DFT results

| compound | symmetry | case | functional | average outward displacement of the defect's nearest neighbors [Å] | largest displacement of a host atom [Å] |
|---|---|---|---|---|---|
| AlB2-type Zn$_{2}$Sc | - | neutral Zn on the Sc site (Zn$_\text{Sc}$), calculated in a cell of 36 atoms | r²SCAN | -0.010 | 0.040 |
| RhCuLi$_{2}$O$_{4}$ | P2/m | neutral vacancy on the Li sublattice (V$_\text{Li}$) (6-fold site), calculated in a cell of 32 atoms | r²SCAN | 0.091 | 0.213 |